Simulation summary

Q: What does r2SCAN+rVV10 give for BiBeO2Cl in No. 20?
A: The volume per atom is 13.9 Å³ per atom.

Q: What does r2SCAN give for KMg2Fe3S7 in No. 160?
A: The magnetization allowing for noncollinear spins is 0.00 T and the net magnetic moment per magnetic atom with unconstrained spin directions is 0.00 μ_B.